{"compound": "Sn3SiO8", "space_group": "C222", "method": "SG4", "lowest optical phonon at the zone centre (negative if imaginary) [cm⁻¹]": 83.45}
{"compound": "HfTiRh₆In₄", "space_group": "Amm2", "system": "(001)-plane biaxial strain: +2%", "method": "r²SCAN", "lattice constant a [Å]": 6.939, "lattice constant b [Å]": 4.471, "lattice constant c [Å]": 12.87, "density [g/cm³]": 10.84, "mean distance to the nearest neighbour [Å]": 2.706, "shortest distance from Rh to its first shell of neighbours [Å]": 2.655}
{"compound": "Ir2Cu2Al3", "space_group": "I4mm", "method": "HSE06", "density of states within about 0.2 eV of the Fermi level [states/eV per atom]": 0.182}
{"compound": "Ir₂NiCuAl₆", "space_group": "Amm2", "method": "r²SCAN", "lattice constant a [Å]": 4.407, "lattice constant b [Å]": 4.408, "lattice constant c [Å]": 13.92, "density [g/cm³]": 8.211, "mean distance to the nearest neighbour [Å]": 2.546, "shortest distance from Ni to its first shell of neighbours [Å]": 2.502}
{"compound": "Cu2ZnHfS4", "space_group": "Pmn21", "method": "HSE06", "volume [Å³/atom]": 20.2}
{"compound": "SrCaSnPbTe₄", "space_group": "P2/m", "system": "+2% [010] uniaxial strain", "method": "HSE06", "lattice constant a [Å]": 7.927, "lattice constant b [Å]": 4.685, "lattice constant c [Å]": 7.970, "density [g/cm³]": 5.749, "mean distance to the nearest neighbour [Å]": 3.229, "shortest distance from Pb to its first shell of neighbours [Å]": 3.292}
{"compound": "Y₂PdAg", "space_group": "Fm3̄m", "system": "same cell size and shape as Sc₂PdAg", "method": "PBEsol+DMFT", "largest lasting moment of a d shell in the paramagnet [μB]": 0.012, "largest instantaneous moment of a d shell [μB]": 0.779, "mass enhancement of the quasiparticles": 1.004}
{"compound": "CaBi₂HfO₆", "space_group": "R3", "method": "TASK", "remark": "doubtful", "hole mass (harmonic mean over directions) [m_e]": 3.186}
{"compound": "Zr₂ScNi₃", "space_group": "Immm", "method": "MACE-MPA-0 (machine-learned potential)", "bulk modulus [GPa]": 108}
{"compound": "CH₇N₇O₄", "space_group": "Pc", "system": "(001)-plane biaxial strain: -3%", "method": "HISS", "remark": "doubtful", "electron effective mass [m_e]": 5.22}
{"compound": "ZrNiGe₂", "space_group": "P4/nmm", "method": "PBEsol", "volume [Å³/atom]": 15.8}
{"compound": "FeIrPt₆", "space_group": "I4/mmm", "system": "(001)-plane biaxial strain: +2%", "method": "PBEsol", "volume [Å³/atom]": 14.8}
{"compound": "Nb3Pd4", "space_group": "I4/mmm", "method": "MACE-MPA-0 (machine-learned potential)", "elastic constant C11 [GPa]": 192.2, "elastic constant C12 [GPa]": 196.9, "elastic constant C13 [GPa]": 141.2, "elastic constant C33 [GPa]": 261.6, "elastic constant C44 [GPa]": 70.58}
{"compound": "MgPb3Se2Te2", "space_group": "Cmmm", "method": "PBEsol", "median energy of the optical transitions [eV]": 2.493}
{"compound": "Zn7STe6", "space_group": "I-4m2", "method": "r²SCAN", "computed band gap [eV]": 1.66}
{"compound": "BaLaAlO₄", "space_group": "Imma", "method": "r²SCAN", "electron effective mass [m_e]": 0.70}